DFT results

Al5InAs2Sb4 [P3m1, trigonal] by r2SCAN meta-GGA -> cell volume per atom 28 Å³ per atom
MoTaHfC3 [C2/m, monoclinic] by PET-MAD-S 1.6 (machine-learned potential) -> Hill shear modulus 138.0 GPa, Hill-averaged Young's modulus 355.0 GPa, maximum zone-centre phonon frequency ω_max of the modelled cell 677.7 cm-1, relative energy vs. Imm2 ordering -4.200 meV per atom
CrWP2I2 [P-6m2, hexagonal], at the lattice parameters of WMoP2I2 by GGA-PBE (remark: doubtful) -> density of states within about 0.2 eV of the Fermi energy 0.729 states/eV per atom
Sc2Cu2S3Se [C2, monoclinic] by PET-OMat-S (machine-learned potential) -> Hill shear modulus 11.99 GPa, Hill-averaged Young's modulus 33.94 GPa
ZnCdMg6O8 [P2/m, monoclinic], (010)-plane biaxial strain: +1.5%, cell clamped out of plane by GGA-PBEsol -> calculated min. direct gap 2.539 eV
schiavinatoite (BNbO4), shear strain of +3% between the [110] and [001] directions by GGA-PBEsol (remark: doubtful) -> electron effective mass m* 6.71 m₀
K3ClBr2 [P3m1, trigonal], ordered, space group P3m1, 31% unlike pairs by PBEsol+D3 (remark: doubtful: it includes the strain energy of another functional's geometry) -> relative energy vs. the P-6m2 ordering with 38% heteroatomic pairs 1.023 meV per atom
double perovskite YNaCs2Cl6, at 1 GPa by HSE06@PBE -> calculated band gap E_g 6.7 eV